Computed values

a shorted capacitor of polar (Pca21) Hf0.5Zr0.5O2 (001) between N-ended TiN(111) electrodes (8 cation planes thick, ordered alloy, rock-salt TiN strained to fit the film, abrupt single-domain model, polarization counted from cubic fluorite, with 1 O added for each outermost cation at its top interface, polarized away from the top interface) was studied in spin-polarized r²SCAN+rVV10 on geometries relaxed without spin (remark: the same calculation in HSE06 missed its lab check; an electrode reconstructed; sensitive to spin), where its EC − EF at the interface that the polarisation points away from equals 3.68 eV, its electron Schottky barrier height with polarization pointing toward the interface equals 4.37 eV, its hole SBH at the interface on the tail side of the polarization vector equals 0.95 eV and its hole Schottky barrier height with polarization pointing toward the interface equals 0.26 eV.
a short-circuited Pt(111)/wurtzite Al0.67Sc0.33N(0001)/Pt(111) capacitor (film 8 cation layers thick, zigzag-chain ordering of the rarer cation, fcc Pt coherently strained to the film, abrupt monodomain model, full Ga substitution of the outermost cation plane at the top interface, P pointing toward the bottom interface) was studied in LDA on r²SCAN+rVV10 geometries (remark: the same calculation in HSE06 missed its lab check), where its EC − EF at the interface that the polarisation points away from equals 1.30 eV, its electron Schottky barrier height with polarization pointing toward the interface equals 1.82 eV, its hole SBH at the interface on the tail side of the polarization vector equals 1.52 eV and its hole Schottky barrier height with polarization pointing toward the interface equals 0.99 eV.